Calculated properties

Within RPBE, Sn GB diffusion in fcc Rh (along the Σ3(112)[1-10] STGB) (remark: the same calculation in r2SCAN missed its lab check) is found to have a relative stability of substitutional Sn (energy above the lowest-energy Sn state there) of 0.00 eV, a substitutional tin–rhodium vacancy pair energy relative to the most stable tin state there of 0.95 eV and a ΔE_int for Sn (interstitial or interstitialcy, relative to the most stable Sn state there) of 2.38 eV.